Computed values

Calculations on RbK2InCl4 (P2/m) (+1.5% biaxial strain in the (001) plane, other dimensions held) with DFT (PBEsol) yield an E_strain of 1.762 meV per atom and an average in-plane normal stress (+ tensile, − compressive) of 0.575 GPa.